Computed values

formula  space group  case  method  remark  result
gas-phase oxidative addition CoCp(CO) + SiH4 → CoH(SiH3)Cp(CO)  -  -  PBE0-D3(BJ)//ωB97X-D3(BJ)  the same calculation in ωB97M-V missed its lab check on transition metals' reaction enthalpies  ΔHr(T = 298 K) -66.1 kJ/mol
gallium(III) nitride  No. 216  H interstitial at the (111) intrinsic stacking fault, charge state +1  DFT-r2SCAN  -  Bader charge of H at the lowest-energy site in the fault 0.23 e; nearest-neighbour distance of H at the lowest-energy site in the fault 1.009 angstrom; Q_Bader(H), far from the fault 0.39 e; distance between H and its closest neighboring atom, far from the fault 1.033 angstrom
TiN (100), bare  -  reaction BuSH → SBu* + H* (by S-H scission, on the surface's metal atoms; BuSH = butanethiol), 1.16 nm² surface unit cell  r2SCAN+rVV10  a structure isn't fully relaxed  net Bader charge of the reacting S atom at the TS -0.34 e; net Bader charge of the reacting H atom at the TS -0.22 e
Si–N bond rupture upon HCl attack on the silicon nitride model compound Si(OH)3-NH2 in aqueous media  -  3 extra waters included explicitly, relative to the preassociated etchant at 1 M, direct path without adduct, other than the lowest found  DLPNO-CCSD(T)/CBS//B3LYP-D4 plus ωB97M-V/SMD solvation  this method missed its lab check; ωB97M-V's Si-N barriers are far below those from measured etch rates  Gibbs energy of activation at 25 °C taken as the largest increase from the reactants or any preceding minimum 50.3 kJ/mol
methylated a-SiO2 slab modeling SiOCH, bearing 2.8 Si-CH3 groups and 1.4 OH groups per nm²  -  bis(ethylcyclopentadienyl)ruthenium adsorbed on a full inhibitor layer of 1,3-dimethylimidazol-2-ylidene (bound by IMe + H* → C5H9N2*; 0.7 per nm²), 1.45 nm² surface unit cell  transition-state theory on optB88-vdW//r2SCAN+rVV10  not checked against measurements; one patch of a glass that a learned potential made; the slab may have a lower form; with estimated vibrations  Arrhenius Ea for molecular desorption at 250 °C 1.04 eV; log10(k_des/s⁻¹) for molecular desorption at 150 °C 5.8; log10(k_des/s⁻¹) for molecular desorption at 250 °C 8.2; log10(k_des/s⁻¹) for molecular desorption at 350 °C 9.8
the gas-phase dissociative ionization e⁻ + Ru(CO)2(NH3) → Ru(CO)2⁺ + NH3 + 2 e⁻  -  -  r2SCAN-D4//ωB97X-D3(BJ)  not checked against measurements  Eth (thermochemical, 0 K) 9.06 eV
SiCl2OC(CH3)(CHC(CH3)(O)) adsorbed on Ni/Si-terminated NiSi(010) (axes b < a < c)  -  -  r2SCAN+rVV10//rev-vdW-DF2  the same calculation in rev-vdW-DF2 missed its lab check  ΔEf (references: CH4(g), H2O(g), SiH4(g), HCl(g), H2(g)) 0.57 eV
amorphous form of Ga2O3  -  O atom (bonded to 3 Ga; 3.12 Å from the defect) at an O vacancy holding one H (charge +1; as H on metal; the missing O was bonded to 3 Ga; nearest metals Ga at 1.8 Å, Ga at 2.0 Å, Ga at 2.9 Å, Ga at 3.0 Å and Ga at 3.4 Å)  LAK on r2SCAN geometries  such values missed their lab check; a learned potential made the glass  ¹⁷O quadrupole coupling C_Q (eQV_zz/h) 5.92 MHz